Simulation summary

In2Ga3P4As (space group #44)
functional: r2SCAN meta-GGA
mean electronic relative permittivity: 10.05
long-wavelength refractive index (mean over directions): 3.170

LiAuC2 (space group #187)
functional: r2SCAN meta-GGA
mean electronic relative permittivity: 5.336
long-wavelength refractive index (mean over directions): 2.310

AgGaPH (space group #156), at the lattice parameters of KGaPH
functional: r2SCAN meta-GGA
remark: doubtful
mean electronic relative permittivity: 9.768
long-wavelength refractive index (mean over directions): 3.125

Y3AlSb4 (space group R3m)
functional: r2SCAN meta-GGA
remark: doubtful
mean electronic relative permittivity: 8.362
long-wavelength refractive index (mean over directions): 2.892

Cs2Al2Se3S (space group #6)
functional: r2SCAN meta-GGA
mean electronic relative permittivity: 3.248
long-wavelength refractive index (mean over directions): 1.802

MgLi2SnS4 (space group #121)
functional: DFT (PBEsol)
mean electronic relative permittivity: 4.686
long-wavelength refractive index (mean over directions): 2.165
birefringence (extraordinary less ordinary index): -0.007

SrPtO3 (space group P6322)
functional: r2SCAN meta-GGA
mean electronic relative permittivity: 4.307
long-wavelength refractive index (mean over directions): 2.075
birefringence (extraordinary less ordinary index): 0.580

MgCd3Se4 (space group R3m), on the lattice of MgCd3S4
functional: DFT (PBEsol)
remark: doubtful
mean electronic relative permittivity: 6.739
long-wavelength refractive index (mean over directions): 2.596